{"formula": "Ba6Ir5Te16", "sg": "C2/m", "xc": "DFT-r2SCAN", "volume [Å3/atom]": 33}
{"formula": "In2Cu3", "sg": "P-3m1, trigonal", "xc": "DFT-r2SCAN", "volume [Å3/atom]": 17}
{"formula": "Cu2AgSbS4", "sg": "I-4, tetragonal", "xc": "HSE06+D3", "volume [Å3/atom]": 20}
{"formula": "CdCa9O10", "sg": "Cmmm, orthorhombic", "xc": "DFT-r2SCAN", "volume [Å3/atom]": 14}
{"formula": "FeLiK4Si2O8", "sg": "Pca21, orthorhombic", "xc": "DFT-r2SCAN", "volume [Å3/atom]": 14}
{"formula": "Ti2O3F2", "sg": "Cmmm, orthorhombic", "xc": "DFT-r2SCAN", "volume [Å3/atom]": 13}
{"formula": "MoTeO6", "sg": "P21/c, monoclinic", "xc": "r²SCAN+U", "volume [Å3/atom]": 12}
{"formula": "Sn2Cd3TeI4Br4", "sg": "P-3m1, trigonal", "xc": "r²SCAN+rVV10", "volume [Å3/atom]": 33}
{"formula": "RhScGe", "sg": "Ima2, orthorhombic", "xc": "DFT-r2SCAN", "volume [Å3/atom]": 16}
{"formula": "Al12Ag13LaO26", "sg": "R-3, rhombohedral", "xc": "DFT-r2SCAN", "volume [Å3/atom]": 12}
{"formula": "Al4Co5Ge2", "sg": "P-3m1, trigonal", "xc": "DFT-r2SCAN", "volume [Å3/atom]": 12}
{"formula": "MoTiSe", "sg": "P4/nmm, tetragonal", "xc": "rev-vdW-DF2", "volume [Å3/atom]": 17}
{"formula": "Ag4Ga3AlTe8", "sg": "P-4", "xc": "r²SCAN+rVV10", "volume [Å3/atom]": 30}
{"formula": "La6As2PF6", "sg": "P-31m, trigonal", "xc": "DFT-r2SCAN", "volume [Å3/atom]": 21}
{"formula": "SnCa", "sg": "Cmcm, orthorhombic", "xc": "DFT-r2SCAN", "volume [Å3/atom]": 30}
{"formula": "Al10NiNa2O17", "sg": "R-3m, rhombohedral", "xc": "DFT-r2SCAN", "volume [Å3/atom]": 10}